Calculated properties

r2SCAN+rVV10 run on Hf2Si2O5N2 in the amorphous state, reaction Hf-N + HF → Hf-F + H-N of one molecule with one Hf-N bond, product geometry after breaking one typical 2.21 Å bond that joined the target Hf (neighbors: 5 O, 1 N) to the leaving N (neighbors: 1 Si, 3 Hf, angles to this bond 99°, 104° and 120°) (remark: a learned potential made the glass; other bonds change too; the molecule splits at another bond first; the attacked bond doesn't fully break) finished: Bader charge of the attacked Hf = 2.69 e, Bader charge of the leaving N = -1.82 e, Bader charge of the molecule's F = -0.76 e, Bader charge of the transferred H = 0.42 e